Relaxed structures from a DFT study of Be on Ga's site at the Sb core of the 90° Shockley partial in GaSb (F-43m)

They can include metastable forms and reference structures, such as a clean host or a free molecule. Learned potentials proposed many of the starting structures, and made any amorphous part.

The defect in the dipole's cell (BeGa287Sb288), relaxed in r2SCAN:
576
Lattice="21.2393 -21.3152 0.0118 23.7565 21.3152 -0.032 0 0 17.3492" pbc="T T T"
Sb 22.114 -18.206 0.011
Ga 24.592 -17.309 0.011
Sb 24.484 -14.651 0.008
Sb 16.966 -14.641 0.008
Ga 19.474 -13.752 0.011
Ga 26.951 -13.717 0.002
Sb 11.881 -11.102 0.02
Sb 19.44 -11.088 0.008
Sb 26.919 -11.075 0
Ga 21.949 -10.206 0.005
Sb 29.431 -7.56 -0.005
Sb 21.984 -7.545 0.007
Ga 24.491 -6.654 0.002
Ga 31.922 -6.691 0.016
Ga 9.306 -6.622 0.016
Ga 16.981 -6.647 0
Sb 9.213 -3.955 0.018
Sb 24.614 -3.993 0.003
Sb 31.982 -4.043 0.014
Ga 4.146 -3.104 0.017
Ga 19.657 -3.107 0.001
Ga 27.125 -3.095 -0.006
Sb 20.014 -0.459 0.002
Ga 1.221 0.449 0.031
Sb 22.861 3.105 -0.003
Sb 38.338 3.055 -0.008
Sb 15.521 3.233 -0.001
Ga 33.118 3.873 0.018
Ga 25.387 4.009 -0.004
Ga 40.827 4.012 -0.013
Ga 17.999 4.056 0.001
Sb 33.105 6.577 0.016
Sb 18.069 6.689 0.006
Sb 25.506 6.667 -0.002
Ga 28.03 7.544 0
Ga 35.625 7.515 -0.011
Ga 20.554 7.567 -0.003
Sb 13.124 10.184 -0.017
Sb 20.575 10.215 0.002
Sb 28.067 10.21 -0.002
Ga 15.609 11.05 0.026
Ga 23.063 11.11 -0.007
Ga 30.585 11.093 0.011
Sb 23.021 13.766 -0.011
Sb 30.557 13.765 -0.005
Ga 18.046 14.592 -0.019
Ga 25.515 14.656 -0.012
Sb 25.405 17.315 -0.02
Ga 20.388 18.186 -0.021
Sb 3.765 -0.447 0.097
Ga 8.596 0.431 0.079
Sb 15.58 13.685 0.067
Ga 34.472 -3.199 0.178
Ga 14.951 0.673 0.337
Sb 34.991 -0.605 0.539
Ga 12.66 0.661 1.338
Sb 37.588 -0.644 1.886
Sb 13.229 -3.86 2.003
Sb 11.878 3.152 2.024
Sb 30.626 -11.097 2.145
Ga 13.173 -6.551 2.095
Ga 15.858 -3.046 2.142
Sb 31.116 -0.498 2.117
Ga 26.286 0.459 2.093
Ga 42.49 0.468 2.125
Ga 7.03 4.055 2.121
Ga 14.291 4.145 2.133
Ga 9.416 7.59 2.098
Sb 21.643 17.293 2.145
Ga 24.114 18.195 2.145
Sb 18.378 -18.194 2.173
Ga 20.868 -17.296 2.18
Sb 20.745 -14.642 2.175
Sb 28.186 -14.621 2.153
Ga 15.65 -13.799 2.177
Ga 23.238 -13.756 2.173
Sb 15.649 -11.108 2.17
Sb 23.198 -11.1 2.17
Ga 33.126 -10.282 2.16
Ga 10.624 -10.167 2.191
Ga 18.172 -10.209 2.179
Ga 25.687 -10.203 2.171
Sb 33.114 -7.657 2.164
Sb 25.715 -7.55 2.169
Sb 10.635 -7.467 2.18
Sb 18.211 -7.534 2.186
Ga 20.739 -6.658 2.177
Ga 28.21 -6.671 2.161
Sb 5.454 -3.969 2.194
Sb 20.867 -3.993 2.184
Sb 28.307 -4.016 2.162
Ga 37.989 -3.251 2.158
Ga 30.803 -3.152 2.181
Ga 23.395 -3.093 2.168
Ga 7.963 -3.023 2.229
Sb 16.413 -0.429 2.243
Sb 23.734 -0.443 2.152
Ga 18.907 0.447 2.203
Ga 5.078 0.457 2.248
Sb 4.592 3.102 2.169
Sb 19.153 3.104 2.173
Sb 26.646 3.106 2.152
Ga 36.925 3.848 2.156
Ga 21.65 4.001 2.169
Ga 29.222 3.961 2.153
Sb 29.302 6.638 2.161
Sb 36.882 6.562 2.152
Sb 21.767 6.658 2.167
Sb 14.352 6.756 2.17
Ga 31.851 7.489 2.195
Ga 16.849 7.561 2.175
Ga 24.267 7.561 2.166
Sb 16.854 10.194 2.19
Sb 24.306 10.222 2.165
Sb 31.872 10.19 2.175
Ga 19.329 11.094 2.169
Ga 26.813 11.113 2.164
Sb 19.284 13.742 2.164
Sb 26.788 13.778 2.16
Ga 21.76 14.639 2.159
Ga 29.297 14.679 2.167
Sb 23.759 20.854 2.152
Ga 35.584 -6.793 2.27
Sb 34.287 2.996 2.282
Sb 35.547 -4.164 2.361
Sb 7.669 -0.359 2.414
Ga 33.593 0.403 2.545
Sb 12.67 -0.379 3.871
Ga 12.077 -2.976 4.226
Sb 41.21 -0.462 4.237
Ga 29.886 0.445 4.237
Ga 38.626 0.445 4.175
Ga 10.674 4.105 4.223
Sb 22.122 -18.203 4.347
Ga 24.599 -17.305 4.35
Sb 16.965 -14.654 4.341
Sb 24.476 -14.655 4.342
Ga 19.475 -13.763 4.342
Ga 26.956 -13.767 4.336
Sb 19.444 -11.1 4.341
Sb 26.904 -11.12 4.335
Ga 29.387 -10.251 4.32
Ga 14.392 -10.161 4.329
Ga 21.952 -10.216 4.339
Sb 21.989 -7.555 4.339
Sb 29.382 -7.619 4.329
Sb 14.411 -7.466 4.303
Ga 31.882 -6.845 4.333
Ga 24.491 -6.656 4.336
Sb 31.883 -4.229 4.329
Sb 24.613 -3.999 4.332
Ga 4.113 -3.118 4.35
Ga 19.623 -3.085 4.349
Ga 27.119 -3.106 4.327
Sb 3.75 -0.458 4.349
Sb 27.394 -0.452 4.303
Ga 1.238 0.457 4.322
Sb 15.44 3.102 4.278
Sb 22.876 3.106 4.334
Sb 38.311 3.093 4.314
Sb 8.203 3.226 4.323
Ga 17.927 3.985 4.335
Ga 25.404 4.005 4.323
Ga 40.833 4 4.304
Sb 18.038 6.64 4.343
Sb 10.654 6.735 4.253
Sb 25.521 6.67 4.328
Ga 20.528 7.534 4.333
Ga 35.631 7.502 4.332
Ga 13.128 7.601 4.336
Ga 28.047 7.557 4.326
Sb 13.117 10.224 4.341
Sb 20.56 10.188 4.332
Sb 28.092 10.232 4.327
Ga 23.048 11.093 4.334
Ga 30.617 11.136 4.335
Sb 23.009 13.751 4.328
Sb 30.622 13.828 4.327
Ga 18.049 14.604 4.343
Ga 25.501 14.641 4.325
Sb 25.381 17.299 4.316
Ga 20.4 18.203 4.309
Sb 11.882 -11.11 4.354
Ga 16.957 -6.608 4.352
Ga 9.389 -6.502 4.357
Sb 39.205 -4.063 4.352
Sb 17.048 -3.935 4.363
Sb 9.412 -3.79 4.359
Sb 19.994 -0.438 4.423
Ga 15.155 0.43 4.392
Ga 22.546 0.454 4.36
Sb 30.443 3.061 4.356
Sb 33.095 6.585 4.403
Ga 15.618 11.04 4.365
Sb 15.597 13.667 4.401
Ga 34.294 -3.284 4.539
Ga 33.069 3.886 4.459
Ga 8.785 0.658 4.685
Sb 33.814 -0.69 5.04
Ga 11.069 0.648 5.691
Sb 31.167 -0.668 6.259
Sb 37.664 -0.503 6.427
Ga 42.481 0.455 6.411
Sb 11.822 3.138 6.372
Ga 9.426 7.575 6.442
Sb 18.354 -18.205 6.511
Ga 20.851 -17.309 6.515
Sb 20.734 -14.651 6.516
Sb 28.184 -14.613 6.521
Ga 23.23 -13.768 6.514
Ga 15.7 -13.747 6.51
Sb 15.672 -11.074 6.494
Sb 23.187 -11.11 6.512
Sb 30.629 -11.103 6.487
Ga 10.625 -10.172 6.523
Ga 18.192 -10.198 6.507
Ga 25.677 -10.219 6.502
Ga 33.117 -10.249 6.522
Sb 25.698 -7.568 6.506
Sb 33.108 -7.623 6.53
Sb 10.635 -7.474 6.522
Sb 18.229 -7.534 6.503
Ga 20.753 -6.657 6.506
Ga 28.192 -6.708 6.501
Ga 13.169 -6.555 6.492
Sb 28.259 -4.064 6.504
Sb 5.427 -4.004 6.509
Sb 20.882 -3.998 6.502
Sb 13.217 -3.861 6.48
Ga 30.751 -3.268 6.481
Ga 37.958 -3.167 6.507
Ga 23.409 -3.099 6.503
Ga 7.924 -3.05 6.506
Sb 23.762 -0.451 6.517
Ga 26.274 0.476 6.497
Sb 4.591 3.115 6.509
Sb 19.13 3.093 6.507
Sb 26.626 3.12 6.505
Ga 14.307 4.005 6.463
Ga 21.642 3.989 6.498
Ga 29.18 4 6.498
Ga 37.039 3.982 6.525
Ga 7.041 4.067 6.519
Sb 14.33 6.655 6.485
Sb 21.761 6.651 6.502
Sb 29.287 6.665 6.506
Sb 36.948 6.652 6.502
Ga 16.817 7.529 6.51
Ga 24.266 7.546 6.497
Ga 31.826 7.536 6.542
Sb 16.841 10.172 6.532
Sb 24.303 10.208 6.499
Sb 31.863 10.22 6.515
Ga 19.325 11.062 6.501
Ga 26.81 11.094 6.497
Sb 19.294 13.709 6.496
Sb 26.776 13.758 6.492
Ga 21.76 14.644 6.494
Ga 29.283 14.649 6.49
Sb 21.649 17.304 6.484
Ga 24.122 18.206 6.485
Sb 23.792 20.869 6.46
Ga 35.596 -6.798 6.581
Ga 15.812 -3.007 6.554
Sb 7.332 -0.434 6.612
Ga 4.85 0.452 6.555
Ga 18.68 0.451 6.582
Sb 34.52 3.054 6.639
Sb 35.563 -4.169 6.651
Sb 16.076 -0.347 6.737
Ga 35.234 0.479 6.946
Sb 11.067 -0.412 8.203
Sb 14.445 -7.516 8.639
Ga 11.715 -3.006 8.552
Sb 27.57 -0.456 8.6
Sb 41.381 -0.467 8.622
Ga 30.165 0.445 8.556
Ga 38.897 0.434 8.551
Sb 30.483 3.09 8.641
Ga 10.688 4.086 8.558
Sb 10.646 6.714 8.609
Ga 13.132 7.557 8.649
Sb 22.114 -18.207 8.687
Ga 24.591 -17.309 8.686
Sb 24.483 -14.652 8.683
Sb 16.969 -14.639 8.685
Ga 19.477 -13.751 8.687
Ga 26.951 -13.718 8.677
Sb 11.882 -11.1 8.696
Sb 19.441 -11.087 8.684
Sb 26.918 -11.076 8.675
Ga 14.404 -10.195 8.668
Ga 21.95 -10.206 8.68
Ga 29.411 -10.207 8.655
Sb 29.428 -7.562 8.671
Sb 21.985 -7.544 8.682
Ga 24.493 -6.654 8.678
Ga 31.92 -6.696 8.692
Ga 9.306 -6.622 8.691
Ga 16.982 -6.646 8.675
Sb 39.201 -4.099 8.654
Sb 9.213 -3.956 8.692
Sb 17.106 -3.983 8.669
Sb 24.616 -3.992 8.678
Sb 31.97 -4.047 8.695
Ga 4.145 -3.104 8.691
Ga 19.658 -3.107 8.676
Ga 27.128 -3.095 8.671
Sb 20.016 -0.459 8.676
Ga 1.219 0.448 8.707
Ga 22.531 0.457 8.66
Sb 8.267 3.109 8.658
Sb 22.862 3.106 8.673
Sb 38.345 3.061 8.682
Sb 15.521 3.233 8.674
Ga 25.389 4.009 8.674
Ga 40.84 4.014 8.664
Ga 17.999 4.056 8.674
Sb 33.102 6.596 8.702
Sb 18.069 6.69 8.679
Sb 25.506 6.667 8.674
Ga 28.03 7.544 8.679
Ga 35.631 7.517 8.673
Ga 20.553 7.568 8.672
Sb 13.123 10.184 8.659
Sb 20.574 10.216 8.677
Sb 28.067 10.21 8.674
Ga 15.608 11.051 8.701
Ga 23.063 11.11 8.667
Ga 30.586 11.091 8.689
Sb 15.58 13.688 8.745
Sb 23.021 13.767 8.664
Sb 30.557 13.764 8.67
Ga 18.052 14.577 8.659
Ga 25.515 14.656 8.662
Sb 25.404 17.315 8.655
Ga 20.397 18.183 8.657
Sb 3.764 -0.447 8.772
Ga 8.596 0.431 8.752
Ga 33.087 3.899 8.759
Ga 34.472 -3.254 8.871
Ga 14.951 0.673 9.011
Sb 34.984 -0.675 9.386
Ga 12.66 0.661 10.012
Sb 37.625 -0.653 10.597
Sb 13.229 -3.86 10.678
Sb 11.878 3.152 10.698
Sb 28.187 -14.621 10.828
Ga 23.239 -13.756 10.848
Sb 15.649 -11.108 10.846
Sb 23.198 -11.099 10.845
Sb 30.626 -11.097 10.82
Ga 33.126 -10.281 10.836
Ga 25.688 -10.202 10.846
Sb 33.114 -7.656 10.842
Sb 25.716 -7.55 10.845
Ga 28.211 -6.67 10.838
Ga 13.173 -6.551 10.77
Sb 28.309 -4.015 10.839
Ga 37.998 -3.268 10.843
Ga 23.396 -3.092 10.843
Ga 15.858 -3.046 10.817
Sb 31.132 -0.498 10.813
Sb 23.738 -0.442 10.827
Ga 26.294 0.459 10.772
Ga 42.495 0.468 10.82
Sb 4.592 3.102 10.844
Sb 19.153 3.104 10.846
Sb 26.649 3.106 10.83
Ga 21.65 4.002 10.844
Ga 29.225 3.961 10.846
Ga 7.03 4.055 10.795
Ga 14.29 4.145 10.807
Sb 29.302 6.638 10.839
Sb 36.883 6.56 10.835
Sb 21.766 6.659 10.842
Sb 14.352 6.756 10.844
Ga 9.416 7.59 10.773
Ga 16.849 7.561 10.849
Ga 24.266 7.561 10.842
Sb 24.306 10.222 10.84
Ga 19.33 11.093 10.846
Ga 26.812 11.114 10.84
Sb 19.285 13.74 10.847
Sb 26.787 13.778 10.835
Ga 21.761 14.638 10.835
Ga 29.297 14.679 10.841
Sb 21.645 17.291 10.826
Ga 24.116 18.195 10.822
Sb 23.763 20.854 10.833
Sb 18.379 -18.194 10.856
Ga 20.869 -17.295 10.857
Sb 20.746 -14.642 10.852
Ga 15.651 -13.799 10.856
Ga 10.624 -10.167 10.869
Ga 18.172 -10.209 10.855
Sb 10.635 -7.467 10.855
Sb 18.212 -7.534 10.861
Ga 20.74 -6.657 10.852
Sb 5.454 -3.969 10.868
Sb 20.868 -3.993 10.859
Ga 30.804 -3.151 10.87
Ga 7.963 -3.023 10.904
Sb 16.413 -0.429 10.917
Ga 18.906 0.448 10.876
Ga 5.078 0.457 10.922
Ga 36.929 3.846 10.852
Ga 31.851 7.49 10.89
Sb 16.854 10.193 10.864
Sb 31.872 10.191 10.856
Ga 35.587 -6.8 10.955
Sb 34.292 2.994 10.985
Sb 35.552 -4.171 11.069
Sb 7.669 -0.359 11.088
Ga 33.583 0.414 11.364
Sb 12.67 -0.379 12.545
Ga 12.077 -2.975 12.9
Sb 41.203 -0.465 12.924
Ga 29.893 0.448 12.929
Ga 38.614 0.429 12.923
Ga 10.674 4.104 12.897
Sb 10.654 6.734 12.927
Sb 22.123 -18.203 13.024
Ga 24.6 -17.304 13.025
Sb 16.963 -14.656 13.018
Sb 24.477 -14.654 13.017
Ga 19.473 -13.764 13.018
Ga 26.957 -13.765 13.011
Sb 11.882 -11.112 13.029
Sb 19.443 -11.101 13.016
Sb 26.907 -11.118 13.01
Ga 14.391 -10.162 13.005
Ga 21.951 -10.216 13.014
Ga 29.389 -10.246 12.995
Sb 21.989 -7.555 13.014
Sb 29.387 -7.613 13.005
Sb 14.41 -7.466 12.977
Ga 31.887 -6.832 13.011
Ga 24.491 -6.655 13.011
Ga 16.956 -6.609 13.027
Ga 9.389 -6.501 13.032
Sb 31.897 -4.216 13.012
Sb 39.201 -4.057 13.048
Sb 24.613 -3.998 13.007
Sb 17.048 -3.935 13.037
Sb 9.412 -3.789 13.033
Ga 4.114 -3.118 13.025
Ga 19.622 -3.085 13.023
Ga 27.119 -3.105 13.004
Sb 3.752 -0.458 13.025
Sb 27.4 -0.452 12.981
Ga 1.242 0.458 13.001
Ga 22.545 0.454 13.033
Sb 15.44 3.102 12.952
Sb 22.875 3.106 13.008
Sb 30.464 3.061 13.038
Sb 38.308 3.083 13.007
Sb 8.203 3.226 12.998
Ga 17.927 3.985 13.009
Ga 25.403 4.004 13
Ga 40.824 3.998 12.983
Sb 18.038 6.64 13.017
Sb 25.521 6.67 13.003
Ga 20.527 7.534 13.009
Ga 35.626 7.5 13.015
Ga 13.129 7.6 13.011
Ga 28.046 7.557 13.003
Sb 13.118 10.223 13.016
Sb 20.56 10.188 13.009
Sb 28.091 10.233 13.002
Ga 15.62 11.035 13.041
Ga 23.048 11.093 13.009
Ga 30.615 11.139 13.012
Sb 23.01 13.751 13.004
Sb 30.622 13.83 13.002
Ga 18.048 14.611 13.025
Ga 25.502 14.641 13
Sb 25.382 17.299 12.992
Ga 20.398 18.202 12.989
Sb 19.994 -0.437 13.096
Ga 15.155 0.43 13.066
Sb 33.099 6.567 13.087
Sb 15.6 13.661 13.083
Ga 34.293 -3.229 13.237
Ga 33.113 3.862 13.205
Ga 8.785 0.658 13.359
Sb 33.893 -0.642 13.851
Ga 11.069 0.648 14.366
Sb 31.186 -0.663 14.942
Sb 11.822 3.137 15.046
Sb 37.499 -0.469 15.115
Ga 42.482 0.454 15.088
Ga 14.307 4.004 15.137
Ga 9.426 7.574 15.116
Sb 23.792 20.869 15.135
Sb 18.353 -18.205 15.186
Ga 20.849 -17.309 15.19
Sb 20.734 -14.651 15.191
Sb 28.184 -14.613 15.196
Ga 15.685 -13.757 15.184
Ga 23.23 -13.768 15.189
Sb 15.668 -11.082 15.169
Sb 23.188 -11.11 15.186
Sb 30.629 -11.104 15.161
Ga 10.624 -10.172 15.197
Ga 18.187 -10.202 15.182
Ga 25.678 -10.217 15.177
Ga 33.116 -10.249 15.196
Sb 25.699 -7.567 15.181
Sb 33.109 -7.625 15.205
Sb 10.634 -7.474 15.197
Sb 18.227 -7.537 15.177
Ga 20.751 -6.658 15.18
Ga 28.193 -6.705 15.176
Ga 13.169 -6.555 15.167
Sb 28.262 -4.061 15.179
Sb 5.428 -4.002 15.184
Sb 20.88 -3.999 15.176
Sb 13.217 -3.861 15.155
Ga 30.752 -3.258 15.158
Ga 23.407 -3.099 15.178
Ga 37.935 -3.108 15.18
Ga 7.925 -3.05 15.181
Ga 15.812 -3.007 15.229
Sb 23.758 -0.451 15.19
Ga 4.852 0.453 15.231
Ga 26.268 0.476 15.17
Sb 4.592 3.115 15.184
Sb 19.129 3.093 15.182
Sb 26.627 3.12 15.178
Ga 21.641 3.988 15.173
Ga 29.184 3.995 15.171
Ga 36.978 3.952 15.201
Ga 7.041 4.067 15.194
Sb 36.937 6.63 15.176
Sb 14.331 6.654 15.159
Sb 21.76 6.65 15.177
Sb 29.289 6.663 15.18
Ga 16.818 7.526 15.185
Ga 24.265 7.546 15.172
Ga 31.829 7.535 15.215
Sb 16.842 10.168 15.208
Sb 24.303 10.207 15.174
Sb 31.863 10.219 15.189
Ga 19.325 11.064 15.178
Ga 26.81 11.095 15.172
Sb 19.294 13.71 15.175
Sb 26.776 13.759 15.167
Ga 21.76 14.645 15.17
Ga 29.283 14.651 15.165
Sb 21.649 17.303 15.161
Ga 24.122 18.206 15.16
Ga 35.595 -6.796 15.255
Sb 35.562 -4.174 15.327
Sb 7.333 -0.433 15.287
Ga 18.679 0.451 15.256
Sb 34.533 2.87 15.318
Sb 16.075 -0.347 15.412
Be 35.225 0.446 15.593
Sb 11.067 -0.412 16.878
Ga 11.715 -3.006 17.227
Ga 30.149 0.444 17.209
Ga 38.863 0.42 17.18
Ga 10.688 4.086 17.233
Ga 14.402 -10.197 17.341
Ga 29.412 -10.205 17.329
Sb 14.444 -7.517 17.313
Sb 39.187 -4.082 17.315
Sb 17.106 -3.984 17.344
Sb 27.559 -0.455 17.273
Sb 41.358 -0.466 17.284
Ga 22.529 0.457 17.334
Sb 8.267 3.109 17.333
Sb 30.492 3.087 17.309
Sb 10.646 6.713 17.284
Ga 13.133 7.556 17.324
